Relaxed structures from a DFT study of Si on Al's site near the interface of Al2O3 on Si(001)

They can include metastable forms and reference structures, such as a clean host or a free molecule. Learned potentials proposed many of the starting structures, and made any amorphous part.

A periodic cell (Al53H4O93Si105, charge +1), relaxed in r2SCAN:
255
Lattice="10.8885 0 0 0 10.8885 0 0.0498 0.3116 31.9149" pbc="T T T"
O 1.437 4.242 0.004
O 4.034 7.068 0.062
Si 8.335 2.578 0.455
Si 0.234 5.295 0.523
Si 5.104 5.914 0.547
Si 5.98 10.42 0.488
Si 7.714 8.759 0.623
Si 10.664 0.43 0.664
Si 2.546 3.19 0.68
Si 3.048 8.236 0.681
Si 6.83 1.362 1.781
Si 9.527 4.164 1.824
Si 1.375 6.968 1.788
Si 6.788 6.981 1.843
Si 1.4 1.552 1.932
Si 9.471 9.692 1.864
Si 4.078 4.344 1.978
Si 4.288 9.669 1.986
Si 5.494 2.848 3.136
Si 8.185 5.586 3.145
Si 2.814 0.153 3.211
Si 0.021 8.317 3.156
Si 8.189 0.165 3.304
Si 10.86 2.856 3.291
Si 2.688 5.67 3.303
Si 5.522 8.276 3.37
Si 6.839 4.218 4.533
Si 9.545 6.957 4.542
Si 1.399 9.676 4.54
Si 4.134 1.536 4.576
Si 1.352 4.254 4.619
Si 9.544 1.506 4.666
Si 4.089 6.963 4.669
Si 6.865 9.666 4.679
Si 0.053 0.131 5.949
Si 2.748 2.88 5.942
Si 5.477 5.564 5.94
Si 5.471 0.167 5.976
Si 8.176 2.894 5.97
Si 10.892 5.618 5.962
Si 2.731 8.343 5.974
Si 8.231 8.297 5.986
Si 1.398 1.504 7.317
Si 6.833 1.524 7.344
Si 4.114 4.228 7.31
Si 9.544 4.25 7.331
Si 6.835 6.933 7.319
Si 1.383 6.969 7.332
Si 4.099 9.69 7.334
Si 9.593 9.67 7.328
Si 2.743 0.148 8.7
Si 8.222 0.148 8.679
Si 0.022 2.866 8.676
Si 5.462 2.888 8.688
Si 2.765 5.595 8.671
Si 8.195 5.598 8.703
Si 0.043 8.329 8.704
Si 5.472 8.31 8.676
Si 4.11 1.514 10.031
Si 1.393 4.233 10.024
Si 9.556 6.984 10.046
Si 6.857 9.669 10.032
Si 9.562 1.507 10.078
Si 6.837 4.233 10.059
Si 4.126 6.942 10.059
Si 1.386 9.679 10.086
Si 5.513 0.179 11.361
Si 2.736 2.852 11.383
Si 8.168 2.859 11.433
Si 0.035 5.616 11.367
Si 5.526 5.613 11.437
Si 2.753 8.295 11.415
Si 8.202 8.323 11.435
Si 0.021 0.141 11.471
Si 4.154 4.178 12.693
Si 9.532 4.291 12.708
Si 4.176 9.687 12.671
Si 1.397 1.52 12.808
Si 6.825 1.483 12.835
Si 1.373 6.934 12.782
Si 6.896 6.966 12.854
Si 9.515 9.681 12.852
Si 2.816 5.521 14.009
Si 10.837 2.942 14.059
Si 5.521 8.421 14.103
Si 2.848 10.989 14.062
Si 5.444 2.862 14.167
Si 8.266 5.572 14.232
Si 10.87 8.275 14.173
Si 8.146 0.147 14.279
Si 4.144 6.972 15.265
Si 1.438 4.192 15.368
Si 1.432 9.672 15.376
Si 9.496 1.657 15.527
Si 6.82 4.195 15.542
Si 4.099 1.468 15.562
Si 9.592 6.939 15.697
Si 6.763 9.676 15.722
Si 0.46 0.607 16.422
Si 2.16 2.284 16.572
Si 2.67 8.137 16.627
Si 5.678 5.902 16.654
Si 0.518 5.804 16.769
Si 7.952 2.729 17.047
Si 7.964 8.094 17.043
Si 5.593 0.425 17.099
O 1.572 7.017 17.184
O 6.842 6.897 17.316
O 6.965 1.38 17.518
H 4.876 5.362 17.77
O 3.599 8.72 17.803
H 0.157 0.326 17.857
O 2.205 2.354 18.238
O 0.439 5.034 18.218
O 8.504 8.751 18.416
O 8.282 3.345 18.482
O 5.205 0.364 18.745
Al 1.087 3.625 19.247
Al 1.624 0.851 19.283
O 1.516 10.026 19.294
Al 7.032 0.888 19.409
Al 3.744 8.274 19.462
O 8.795 0.611 19.608
O 2.532 4.672 19.586
O 5.448 7.625 19.609
O 0.361 2.055 19.697
Al 1.186 6.049 19.748
O 5.464 4.69 19.835
O 7.947 5.619 19.867
Al 8.66 9.642 19.943
Al 6.285 6.166 20.019
O 2.269 7.474 20.02
Al 7.629 3.782 20.144
O 10.712 7.206 20.101
O 6.592 2.288 20.332
Al 4.45 0.204 20.427
Al 0.875 8.779 20.363
O 6.922 10.179 20.358
O 2.906 1.049 20.513
Al 9.844 1.606 20.631
Al 3.936 4.424 20.566
O 0.321 4.675 20.592
Al 9.142 6.638 20.705
O 4.297 9.398 20.721
O 10.186 9.628 20.82
Al 6.039 8.713 20.984
O 8.098 8.112 21.099
O 9.084 3.14 21.17
O 4.151 3.038 21.637
O 6.134 6.616 21.787
O 5.227 0.732 21.949
O 3.435 5.493 22.003
O 10.624 0.935 22.056
Al 2.839 1.896 22.065
Al 5.866 2.498 22.067
O 6.944 4.056 22.065
Al 10.452 4.436 22.145
O 1.395 9.209 22.129
O 9.107 5.7 22.244
O 1.549 3.101 22.405
Al 10.663 10.039 22.527
Al 4.676 6.468 22.748
O 6.235 9.132 22.758
O 7.38 1.668 22.922
Al 8.233 8.451 22.892
Al 6.686 10.928 22.905
Al 8.342 3.118 22.972
Al 2.202 4.64 22.972
O 0.746 5.596 23.066
Al 7.244 5.581 23.088
O 10.017 8.309 23.2
O 4.003 7.959 23.276
O 8.371 10.223 23.268
O 2.204 0.887 23.35
Al 2.448 8.761 23.419
Al 0.449 1.817 23.509
O 10.085 3.177 23.459
Al 0.039 6.986 23.938
O 5.313 2.735 23.98
O 5.51 5.586 23.999
O 7.686 7.153 23.968
O 7.958 4.35 24.316
Al 5.003 9.174 24.283
O 10.773 10.824 24.262
O 3.023 4.136 24.44
O 5.764 10.822 24.522
O 1.489 7.824 24.588
Al 4.785 4.213 24.708
O 3.22 9.746 24.747
Al 9.148 10.522 24.849
Al 2.162 0.433 25.094
Al 5.099 1.42 25.085
O 1.058 2.053 25.312
O 10.278 6.148 25.358
Al 8.885 5.072 25.579
Al 7.413 7.692 25.636
O 3.476 1.571 25.722
O 5.722 8.281 25.665
O 8.529 9.098 25.728
Al 2.339 3.15 25.839
O 8.619 0.692 26.202
Al 2.013 8.433 26.204
O 1.445 10.207 26.444
O 4.543 4.343 26.508
O 7.747 6.115 26.456
O 5.909 2.033 26.569
O 1.882 4.9 26.557
O 9.862 4.223 26.822
O 3.483 7.424 26.795
Al 0.322 5.738 26.889
Al 3.42 5.687 27.065
Al 7.372 1.372 27.176
O 0.792 7.512 27.191
Al 5.195 8.113 27.425
Al 8.236 9.742 27.403
Al 4.726 2.849 27.655
O 2.76 2.888 27.736
O 7.258 8.294 27.722
Al 0.414 10.836 27.743
Al 9.714 2.962 27.979
O 9.941 9.7 27.98
O 7.95 2.675 28.25
Al 7.618 6.598 28.171
O 7.076 10.905 28.224
O 10.598 1.489 28.342
O 5.688 6.536 28.297
O 4.694 9.441 28.369
Al 10.638 8.105 28.504
O 9.41 6.857 28.6
O 0.559 5.235 28.669
O 4.458 1.377 28.78
Al 2.718 1.526 28.946
Al 1.932 4.177 28.876
O 3.371 5.228 28.856
O 1.805 10.933 28.929
O 5.72 3.772 28.973
Al 5.466 10.757 29.122
O 7.945 5.124 29.261
Si 7.299 3.648 29.457
Al 5.021 5.422 29.46
Al 9.89 5.386 29.617
O 9.947 3.516 29.659
O 1.65 2.674 29.878
O 0.576 8.561 29.894
Al 10.862 2.048 30.174
Al 1.409 9.929 30.374
O 5.7 10.924 30.83
O 7.535 3.121 30.95
O 0.395 0.416 31.022
O 5.576 5.522 31.062
H 8.172 8.694 31.148
O 10.286 6.013 31.163
H 3.421 2.885 31.514
O 2.659 9.607 31.462
O 9.737 1.96 31.813

A periodic cell (Al53H4O93Si105, charge +1), relaxed in HSE06:
255
Lattice="10.8885 0 0 0 10.8885 0 0.0498 0.3116 31.9149" pbc="T T T"
O 1.403 4.23 0.075
O 9.341 1.473 0.155
O 3.906 7.065 0.151
Si 8.185 2.573 0.546
Si 0.197 5.289 0.518
Si 5.953 10.406 0.497
Si 10.552 0.486 0.606
Si 5.029 5.947 0.597
Si 2.482 3.16 0.726
Si 7.672 8.746 0.685
Si 2.901 8.17 0.838
Si 9.45 4.174 1.809
Si 6.699 1.361 1.855
Si 1.304 1.54 1.942
Si 1.287 6.883 1.924
Si 6.714 6.99 1.898
Si 9.476 9.671 1.859
Si 4.032 4.319 1.998
Si 4.218 9.672 1.982
Si 2.735 0.148 3.217
Si 5.396 2.825 3.205
Si 8.124 5.577 3.167
Si 10.832 8.291 3.217
Si 8.147 0.148 3.288
Si 10.79 2.874 3.292
Si 2.648 5.608 3.37
Si 5.453 8.294 3.397
Si 4.04 1.516 4.62
Si 6.783 4.201 4.556
Si 9.468 6.936 4.587
Si 1.346 9.659 4.562
Si 9.486 1.501 4.662
Si 1.291 4.214 4.665
Si 4.04 6.952 4.695
Si 6.825 9.666 4.69
Si 10.888 0.127 5.954
Si 5.42 0.156 5.988
Si 2.678 2.853 5.994
Si 8.126 2.878 5.984
Si 5.433 5.555 5.962
Si 10.837 5.601 5.988
Si 2.68 8.329 5.996
Si 8.165 8.286 6.014
Si 4.067 4.215 7.326
Si 6.785 6.917 7.347
Si 4.059 9.671 7.349
Si 9.545 9.662 7.336
Si 1.337 1.477 7.353
Si 6.784 1.512 7.358
Si 9.497 4.227 7.351
Si 1.334 6.954 7.351
Si 2.702 0.127 8.716
Si 8.179 0.137 8.69
Si 10.861 2.849 8.701
Si 5.42 2.878 8.702
Si 2.723 5.582 8.686
Si 8.155 5.582 8.719
Si 5.427 8.296 8.697
Si 10.886 8.321 8.713
Si 4.073 1.498 10.041
Si 1.356 4.216 10.036
Si 6.822 9.654 10.042
Si 9.52 1.489 10.096
Si 6.8 4.217 10.072
Si 4.086 6.925 10.074
Si 9.521 6.97 10.056
Si 1.349 9.66 10.1
Si 5.483 0.167 11.366
Si 2.703 2.836 11.391
Si 8.134 2.845 11.445
Si 5.495 5.6 11.446
Si 10.894 5.604 11.374
Si 2.718 8.279 11.427
Si 8.171 8.309 11.442
Si 10.878 0.127 11.481
Si 4.128 4.16 12.696
Si 9.508 4.275 12.711
Si 4.15 9.671 12.672
Si 1.371 1.503 12.818
Si 6.798 1.466 12.842
Si 1.345 6.917 12.792
Si 6.871 6.95 12.859
Si 9.489 9.663 12.857
Si 2.796 5.506 14.011
Si 10.816 2.93 14.064
Si 5.498 8.408 14.103
Si 2.83 10.974 14.064
Si 5.423 2.849 14.166
Si 8.25 5.559 14.232
Si 10.848 8.262 14.178
Si 8.127 11.019 14.28
Si 4.129 6.954 15.266
Si 1.422 4.176 15.368
Si 1.419 9.654 15.376
Si 9.484 1.638 15.527
Si 6.808 4.179 15.535
Si 4.089 1.449 15.556
Si 9.578 6.922 15.7
Si 6.75 9.655 15.719
Si 0.458 0.597 16.418
Si 2.157 2.268 16.565
Si 5.671 5.885 16.646
Si 2.659 8.12 16.626
Si 0.513 5.793 16.767
Si 7.943 2.716 17.035
Si 7.949 8.073 17.041
Si 5.594 0.409 17.089
O 1.561 7.005 17.194
O 6.83 6.875 17.326
O 6.961 1.367 17.512
H 4.874 5.343 17.765
O 3.589 8.704 17.802
H 0.164 0.315 17.855
O 2.226 2.339 18.236
O 0.454 5.023 18.221
O 8.484 8.732 18.418
O 8.27 3.324 18.476
O 5.222 0.347 18.746
Al 1.124 3.621 19.231
Al 1.644 0.852 19.287
O 1.537 10.03 19.311
Al 7.039 0.879 19.39
Al 3.754 8.276 19.457
O 8.802 0.59 19.588
O 2.567 4.673 19.566
O 5.455 7.622 19.61
O 0.379 2.059 19.679
Al 1.21 6.043 19.722
O 5.498 4.686 19.834
O 7.972 5.615 19.855
Al 8.669 9.627 19.934
Al 6.314 6.17 19.983
O 2.285 7.471 20.027
Al 7.622 3.78 20.127
O 10.736 7.191 20.091
O 6.607 2.271 20.329
Al 0.893 8.769 20.354
O 6.939 10.182 20.382
Al 4.47 11.084 20.419
O 2.92 1.035 20.538
Al 9.848 1.606 20.58
Al 3.962 4.421 20.551
O 0.373 4.666 20.593
Al 9.163 6.637 20.687
O 4.32 9.391 20.723
O 10.197 9.591 20.808
Al 6.061 8.699 20.98
O 8.129 8.106 21.101
O 9.106 3.137 21.152
O 4.177 3.039 21.626
O 6.178 6.622 21.761
O 5.225 0.733 21.95
O 10.643 0.898 21.983
O 6.97 4.054 22.037
O 3.463 5.472 22.004
Al 2.894 1.89 22.082
Al 5.889 2.495 22.056
Al 10.485 4.435 22.127
O 1.404 9.203 22.134
O 9.146 5.699 22.228
O 1.583 3.09 22.392
Al 10.655 10.015 22.508
Al 4.723 6.447 22.714
O 6.293 9.13 22.751
O 7.403 1.667 22.901
Al 8.364 3.115 22.927
Al 8.262 8.468 22.892
Al 6.717 10.928 22.858
Al 2.237 4.621 22.978
O 0.774 5.57 23.078
Al 7.293 5.588 23.064
O 4.055 7.935 23.237
O 10.048 8.318 23.245
O 8.452 10.259 23.196
O 2.16 0.966 23.417
Al 0.471 1.778 23.373
O 10.123 3.125 23.432
Al 2.493 8.71 23.377
Al 0.07 6.968 23.943
O 5.33 2.719 23.957
O 5.563 5.572 23.954
O 7.732 7.167 23.97
Al 5.053 9.169 24.244
O 8.008 4.345 24.26
O 10.809 10.905 24.258
O 3.058 4.113 24.457
O 5.818 10.819 24.489
O 1.546 7.792 24.573
O 3.283 9.759 24.614
Al 4.847 4.21 24.681
Al 9.155 10.659 24.803
Al 2.241 0.304 25.099
Al 5.16 1.409 25.084
O 10.317 6.113 25.353
O 0.984 2.139 25.547
O 3.485 1.513 25.635
Al 8.937 5 25.554
Al 7.423 7.697 25.637
O 5.724 8.249 25.628
O 8.332 9.344 25.66
Al 2.49 3.106 25.88
O 8.923 1.2 26.009
Al 2.038 8.321 26.224
O 7.832 6.08 26.424
O 6.028 2.039 26.514
Al 10.371 2.256 26.546
O 4.696 4.386 26.461
O 1.587 10.096 26.494
O 9.988 3.978 26.573
O 1.999 4.848 26.657
O 3.529 7.419 26.787
Al 0.357 5.622 26.85
Al 3.594 5.691 27.09
Al 7.557 1.499 27.177
O 0.824 7.396 27.156
Al 5.239 8.104 27.403
Al 8.208 9.633 27.418
O 7.288 8.19 27.628
O 3.04 2.911 27.666
Al 4.975 2.928 27.685
O 9.911 9.637 27.717
Al 0.639 10.547 27.971
O 10.822 1.385 28.075
O 7.198 10.913 28.061
O 5.702 6.516 28.25
Al 7.676 6.511 28.157
O 4.847 9.472 28.326
O 7.972 2.608 28.382
Al 10.615 8.085 28.354
O 0.497 5.145 28.588
O 9.435 6.864 28.619
Al 1.992 4.246 28.671
O 4.676 1.449 28.783
O 3.437 5.268 28.847
Al 2.941 1.672 28.954
O 5.835 3.853 28.997
O 2.105 11.084 29.033
Al 5.593 10.8 29.087
O 8.014 5.133 29.295
O 0.71 9.144 29.291
Si 7.464 3.61 29.512
Al 5.09 5.429 29.489
O 1.724 2.794 29.68
Al 9.92 5.261 29.661
Al 10.924 2.158 29.777
O 9.9 3.504 29.988
Al 1.464 10.188 30.42
O 5.76 10.872 30.81
O 0.309 0.635 30.907
O 7.409 3.205 31.064
O 5.547 5.645 31.095
O 10.435 6.136 31.087
H 8.098 8.657 31.206
H 3.314 2.816 31.543
O 2.285 9.468 31.661

A periodic cell (Al53H4O93Si105, net moment 1 μB), relaxed in HSE06:
255
Lattice="10.8885 0 0 0 10.8885 0 0.0498 0.3116 31.9149" pbc="T T T"
O 9.385 1.531 0.138
O 1.37 4.209 0.082
O 3.904 7.07 0.149
Si 0.184 5.287 0.538
Si 5.952 10.401 0.506
Si 10.556 0.499 0.61
Si 8.183 2.579 0.565
Si 5.03 5.953 0.593
Si 2.471 3.155 0.728
Si 7.671 8.744 0.7
Si 2.897 8.174 0.836
Si 9.439 4.179 1.837
Si 6.702 1.355 1.865
Si 1.286 6.886 1.929
Si 6.709 6.991 1.912
Si 9.473 9.682 1.865
Si 1.307 1.537 1.956
Si 4.031 4.32 1.99
Si 4.213 9.67 1.991
Si 2.738 0.147 3.234
Si 5.396 2.828 3.209
Si 8.117 5.585 3.191
Si 10.832 8.298 3.225
Si 8.147 0.15 3.306
Si 10.79 2.874 3.307
Si 2.649 5.607 3.373
Si 5.448 8.296 3.41
Si 4.043 1.519 4.633
Si 6.779 4.201 4.573
Si 9.469 6.944 4.603
Si 1.346 9.658 4.579
Si 9.486 1.502 4.681
Si 1.293 4.216 4.677
Si 4.037 6.95 4.708
Si 6.823 9.667 4.706
Si 10.888 0.128 5.972
Si 5.421 0.159 6.005
Si 2.679 2.855 6.008
Si 8.124 2.879 6.002
Si 5.43 5.555 5.979
Si 10.838 5.604 6.002
Si 2.679 8.327 6.012
Si 8.165 8.289 6.032
Si 4.065 4.214 7.345
Si 1.339 1.479 7.371
Si 6.784 1.512 7.379
Si 9.497 4.23 7.368
Si 6.785 6.917 7.365
Si 1.334 6.954 7.371
Si 4.059 9.671 7.366
Si 9.544 9.664 7.356
Si 2.702 0.128 8.733
Si 8.18 0.14 8.709
Si 5.419 2.877 8.72
Si 10.863 2.851 8.717
Si 2.721 5.581 8.704
Si 8.156 5.585 8.735
Si 5.428 8.296 8.713
Si 10.887 8.323 8.73
Si 4.072 1.497 10.061
Si 9.522 1.492 10.114
Si 1.357 4.215 10.057
Si 6.801 4.217 10.086
Si 4.086 6.924 10.09
Si 9.519 6.973 10.073
Si 1.349 9.662 10.118
Si 6.825 9.651 10.059
Si 5.488 0.167 11.375
Si 2.7 2.832 11.404
Si 10.895 5.609 11.383
Si 2.716 8.276 11.435
Si 10.884 0.135 11.494
Si 8.132 2.845 11.453
Si 5.498 5.602 11.455
Si 8.171 8.309 11.454
Si 4.128 4.159 12.701
Si 9.504 4.28 12.715
Si 4.153 9.666 12.674
Si 1.375 1.506 12.84
Si 1.345 6.919 12.804
Si 6.8 1.466 12.853
Si 6.874 6.949 12.871
Si 9.49 9.667 12.867
Si 2.795 5.506 14.003
Si 10.817 2.936 14.054
Si 5.499 8.406 14.097
Si 2.835 10.971 14.054
Si 5.425 2.844 14.165
Si 8.251 5.563 14.229
Si 10.85 8.265 14.176
Si 8.128 0.139 14.284
Si 4.13 6.951 15.261
Si 1.424 4.176 15.36
Si 1.43 9.65 15.37
Si 4.088 1.446 15.549
Si 9.487 1.649 15.524
Si 6.812 4.178 15.529
Si 9.578 6.925 15.698
Si 6.75 9.654 15.712
Si 0.468 0.6 16.398
Si 2.153 2.266 16.536
Si 5.676 5.885 16.634
Si 2.661 8.114 16.616
Si 0.518 5.799 16.749
Si 7.946 2.718 17.021
Si 7.943 8.069 17.035
Si 5.599 0.41 17.066
O 1.567 7.004 17.216
O 6.826 6.871 17.354
O 6.962 1.371 17.512
H 0.168 0.309 17.838
H 4.876 5.34 17.752
O 3.585 8.707 17.797
O 2.226 2.349 18.218
O 0.448 5.028 18.211
O 8.469 8.731 18.42
O 8.267 3.317 18.474
O 5.234 0.342 18.74
Al 1.642 0.855 19.245
Al 1.131 3.621 19.2
O 1.54 10.031 19.317
Al 7.035 0.884 19.372
Al 3.741 8.287 19.449
O 8.798 0.589 19.581
O 2.57 4.68 19.552
O 5.441 7.628 19.617
O 0.382 2.063 19.671
Al 1.208 6.045 19.692
O 5.505 4.686 19.834
O 7.972 5.613 19.848
Al 8.664 9.631 19.926
Al 6.315 6.177 19.956
O 2.282 7.473 20.032
Al 7.614 3.78 20.111
O 10.734 7.191 20.081
O 6.604 2.269 20.328
Al 0.89 8.766 20.344
Al 4.467 0.203 20.398
O 6.94 10.194 20.404
O 2.917 1.043 20.514
Al 3.961 4.424 20.538
Al 9.848 1.611 20.559
O 0.382 4.667 20.581
Al 9.162 6.639 20.671
O 4.312 9.402 20.719
O 10.192 9.586 20.804
Al 6.05 8.708 20.972
O 9.105 3.14 21.146
O 8.125 8.104 21.094
O 4.174 3.044 21.62
O 6.18 6.61 21.753
O 5.209 0.739 21.945
O 10.629 0.897 21.973
Al 5.884 2.497 22.048
O 6.969 4.05 22.037
O 3.462 5.469 22.003
Al 2.897 1.883 22.063
Al 10.481 4.436 22.107
O 1.399 9.2 22.132
O 9.146 5.703 22.218
O 1.585 3.085 22.388
Al 10.656 10.015 22.496
Al 4.724 6.444 22.704
O 6.285 9.126 22.747
Al 6.71 10.926 22.836
O 7.396 1.666 22.898
Al 8.362 3.113 22.916
Al 8.261 8.465 22.878
Al 2.236 4.616 22.974
Al 7.29 5.587 23.048
O 0.772 5.565 23.073
O 4.053 7.932 23.232
O 10.046 8.319 23.244
O 8.446 10.255 23.191
Al 0.472 1.783 23.346
O 2.156 0.962 23.403
O 10.123 3.125 23.423
Al 2.49 8.705 23.369
Al 0.072 6.966 23.931
O 5.323 2.721 23.958
O 5.559 5.573 23.953
O 7.729 7.167 23.959
Al 5.048 9.169 24.235
O 8.013 4.348 24.254
O 10.815 10.899 24.251
O 3.048 4.118 24.467
O 5.808 10.819 24.477
O 1.548 7.786 24.568
O 3.27 9.751 24.618
Al 4.841 4.212 24.682
Al 9.157 10.651 24.791
Al 2.221 0.305 25.089
Al 5.144 1.406 25.076
O 10.326 6.12 25.35
Al 8.945 5.008 25.542
O 3.47 1.506 25.627
O 0.982 2.137 25.563
Al 7.418 7.701 25.621
O 5.72 8.253 25.625
O 8.329 9.341 25.659
Al 2.496 3.099 25.891
O 8.919 1.194 25.983
Al 2.048 8.325 26.215
O 7.842 6.093 26.414
O 6.009 2.016 26.515
Al 10.356 2.26 26.54
O 4.708 4.377 26.464
O 1.581 10.098 26.494
O 10 3.99 26.565
O 2.015 4.854 26.691
Al 0.367 5.627 26.846
O 3.533 7.418 26.796
Al 7.548 1.48 27.144
Al 3.64 5.693 27.119
O 0.832 7.401 27.151
Al 5.238 8.108 27.405
Al 8.203 9.632 27.417
O 7.273 8.195 27.633
O 3.049 2.908 27.675
Al 5.008 2.928 27.717
O 9.908 9.65 27.704
Al 0.637 10.562 27.968
O 10.794 1.387 28.075
Al 7.668 6.519 28.142
O 7.193 10.912 28.059
O 5.693 6.498 28.229
O 8.021 2.599 28.308
Al 10.621 8.105 28.334
O 4.843 9.476 28.327
O 0.489 5.156 28.597
O 9.435 6.896 28.611
Al 1.997 4.261 28.652
O 4.663 1.454 28.813
O 3.475 5.233 28.868
Al 2.924 1.693 28.972
O 5.931 3.829 28.986
O 2.095 11.1 29.035
Al 5.583 10.804 29.096
O 8.026 5.17 29.291
O 0.704 9.159 29.286
Si 7.657 3.585 29.515
Al 5.157 5.372 29.487
Al 9.906 5.321 29.641
O 1.657 2.816 29.657
Al 10.861 2.173 29.764
O 9.747 3.511 29.892
Al 1.455 10.201 30.42
O 5.766 10.859 30.816
O 0.295 0.647 30.899
O 7.428 3.195 31.066
O 5.567 5.661 31.095
O 10.423 6.119 31.097
H 8.097 8.657 31.218
H 3.281 2.813 31.522
O 2.278 9.469 31.654
